Simulation summary

DFT-r2SCAN predicts that a Zn atom (neighbours O at 1.99, 2.04, 2.08, 2.10 and 2.11 Å; H at 1.85 Å; nearest metal Ga at 2.98 Å; 1.85 Å from the defect) at interstitial H (charge 0; as H on metal; nearest metals Zn at 1.9 Å, Zn at 1.9 Å, In at 2.8 Å, In at 3.0 Å and Ga at 3.2 Å) in amorphous In-Ga-Zn-O (In:Ga:Zn = 2:3:1) (remark: a learned potential made the glass; this form is never the stable one in HSE06) has a spin-up minus spin-down s-electron count in the atomic PAW sphere of -0.009 electrons, an on-site p spin magnetisation within the PAW radius of -0.003 electrons and a net spin of d character in the atom's projector augmented-wave sphere of 0.077 electrons. optB88-vdW//rev-vdW-DF2 gives the formation of COOH* and H* from HCOOH* on the Mo(110) slab with Cp preadsorbed at a surface density of 2.3 nm⁻² (periodic surface cell of 1.75 square nanometres) (remark: the same calculation in rev-vdW-DF2 missed its lab check on clean surfaces' barriers) an activation energy from the adsorbed reactant of 0.35 eV and a reverse activation barrier from the separately adsorbed products of 0.90 eV. r²SCAN + T-matrix and Boltzmann transport gives fluorine in an interstitial position (F$_{\mathrm{i}}$) in gallium phosphide (GaP) (charge state -1, free-carrier scattering neglected, defect concentration 1 × 10²⁰ cm⁻³, T = 300 K, RTA) (remark: this method missed its lab check on dopants that give free carriers; the defect's scattering is probably a little low) a cut-off frequency below which phonon modes account for 50% of the lattice heat conduction of 1.6 THz and a phonon mean-free-path threshold below which 50% of heat conduction occurs of 590 nm. rev-vdW-DF2//r²SCAN+rVV10 predicts that the etch step (*Si)2(*SiH)CH + HCl(g) → (*Si)2CH2 + *SiHCl (HCl breaking the C-Si dimer bond; C in place of the reacting Si atom) on Si(100)-(2×1), with one H on each dimer atom (1.18 nm² cell) (remark: not checked against measurements) has a reactant adsorption energy (negative if bound) of -0.25 eV and a reaction energy ΔE$_r$ (product relative to isolated reactants) of -1.73 eV. r²SCAN+rVV10 gives a parallel bilayer of WSe2 midway between AbA BcB and AbA CaC stacking (at -1% biaxial strain, sites lettered from the bottom, anions in capitals) (remark: not checked against measurements) an energy relative to AbA BcB stacking of 13.75 meV per unit cell and a d$_{int}$ (distance between the layers' facing atomic planes) of 3.396 Å. DFT-PBEsol predicts that vanadium at the titanium position in titanium nitride (TiN) (remark: not checked against measurements) has a formation energy change ΔE$_{form}$ for a -1.5% hydrostatic change in cell volume of -48 meV, a formation energy change ΔE$_{form}$ for a +1.5% hydrostatic change in cell volume of 47 meV, an E$_f$(ε) − E$_f$(0) for biaxial strain ε = -2% in the (001) plane of -114 meV, an E$_f$(ε) − E$_f$(0) for biaxial strain ε = +2% in the (001) plane of 88 meV, a formation energy relative to the unstrained crystal at -1% strain under [100] uniaxial stress of -23 meV and a formation energy relative to the unstrained crystal at +1% strain under [100] uniaxial stress of 20 meV. RPBE on r²SCAN+rVV10 geometries gives single W atom on suspended single-layer InSe with one V_Se in the top face (remark: the same calculation in r2SCAN+rVV10 missed its lab check) an E$_{sheet}$ + E$_{free}$ atom − E$_{sheet}$+atom at the most stable site of 4.91 eV and an energy relative to an adatom on the pristine sheet at its deepest site of -3.98 eV. PBE0-D3(BJ) gives the gas-phase reaction AlMe(OMe)2 → AlMe(OMe) + OMe an Al-O internuclear distance to the outgoing ligand in the undissociated reactant of 1.690 Å, a total Wiberg-Mayer bond order to the leaving ligand of 0.78, a k$_{rel}$ (relaxed force constant) of the bond undergoing dissociation of 388 N/m, a q$_{Bader}$(leaving ligand) in the reactant of -0.85 e and a vertical electronic dissociation energy (unrelaxed fragments) of 471 kJ mol⁻¹. r²SCAN+rVV10 predicts that an anatase TiO$_2$ supercell of 8 formula units with 1 La substituting for Ti and 1 F for O (most stable configuration found, fully relaxed cell, Cm symmetry, parent anatase axes a ≤ b) (remark: not checked against measurements; functionals give different space groups; the cell is polar, so this may be a frozen ferroelectric's response; includes local shifts around the defects) has an ionic polarization P$_{ion}$ (nominal charges) of 7.1 μC cm⁻². HSE06 on r²SCAN geometries gives a Ga atom (bonded to 4 O; to 5 O without the defect; 3.23 Å from the defect) at an O vacancy (charge +2; the missing O was bonded to 1 In, 1 Ga and 1 Zn; nearest metals In at 2.4 Å, Zn at 2.4 Å, Ga at 3.2 Å, Ga at 3.3 Å and In at 3.4 Å) in amorphous In-Ga-Zn-O (In:Ga:Zn = 1:3:2) (remark: such values missed their lab check; a learned potential made the glass; includes a lasting rearrangement of the glass) a ⁷¹Ga quadrupolar coupling constant C_Q of 16.2 MHz. PBE0-D3(BJ) on r²SCAN+rVV10 geometries gives the reaction B-O + HF → B-F + H-O of one molecule with one B-O bond in borophosphosilicate glass with three B and two P to 14 Si (modelled as Si28B6P4O75) (at one 1.35 Å bond picked for a low transition state, with the attacked B bonded to 3 O, and the leaving O to 1 B and 1 Si at an angle of 155° to the bond) (remark: the glass is a bond-switching model; the molecule splits at another bond first) a calculated Γ-point electronic gap of the cell in the reaction's final state of 7.84 eV. DFT-r2SCAN predicts that Bi-doped Ge (Fd-3m, 2.0×10²⁰ cm⁻³, 0.463 at.% substitutional Bi) (periodic array of neutral dopants, at the undoped r2SCAN lattice, conduction band edge taken at L) (remark: not checked against measurements) has a Δ(E$_F$ − E$_{CBM}$) on switching on spin-orbit coupling for the pristine host in the rigid-band approximation (RBA) at the same n-type carrier density of 0.000 eV.